{"formula": "w-aluminium nitride", "case": "B_Al-Y_Al associate, charge -1, spin 1/2, about Cs symmetry, nucleus: Al with 4 N at 1.89 to 1.92 Å, 3.13 Å from the atom with the most spin, mean of 2 alike", "xc": "r2SCAN on HSE06 geometries", "²⁷Al C_Q [MHz]": -2.34, "Voronoi spin population of the atom [electrons]": 0.017}
{"formula": "sapphire (aluminium oxide)", "case": "F_O-Zn_Al associate, charge -1, spin 1/2, about C1 symmetry, nucleus: Al with 5 O at 1.83 to 2.00 Å, 3.27 Å from the atom with the most spin", "xc": "r2SCAN on HSE06 geometries", "remark": "this charge is never the stable one; the sign means little, as η is near 1", "²⁷Al C_Q [MHz]": -3.09}
{"formula": "hexagonal gallium(III) nitride", "case": "Al_Ga-Ca_Ga associate, charge +1, spin 1, about C1 symmetry, nucleus: Al with 4 N at 1.85 to 1.91 Å, part of the defect, 4.0 Å from the atom with the most spin", "xc": "DD-PBE0 on HSE06 geometries", "²⁷Al C_Q [MHz]": 3.23, "Voronoi spin population of the atom [electrons]": -0.001}
{"formula": "hafnium dioxide", "sg": "Pca21, No. 29", "case": "Al_Hf-Y_Hf associate, charge -1, spin 1/2, about C1 symmetry, nucleus: Al with 6 O at 1.90 to 2.04 Å, part of the defect, 1.9 Å from the atom with the most spin", "xc": "PBEsol on HSE06 geometries", "remark": "this charge is never the stable one; the electron may be partly the host's own", "²⁷Al C_Q [MHz]": -4.90, "Voronoi spin population of the atom [electrons]": -0.007}